{"compound": "ordered HfS₁.₅Se₀.₅", "system": "two-dimensional crystal", "method": "HSEsol", "calculated smallest direct gap [eV]": 1.714}
{"compound": "Ni3P2", "space_group": "P-4m2", "method": "PET-OMat-S (machine-learned potential)", "bulk modulus [GPa]": 171}
{"compound": "monoclinic GeIBr", "space_group": "C2/m, No. 12", "method": "LDA", "electron effective mass [m_e]": 0.31}
{"compound": "monoclinic CH₇P₇O₄", "space_group": "Pc, No. 7", "method": "rVV10", "lowest optical phonon at the zone centre (negative if imaginary) [cm⁻¹]": 15.54}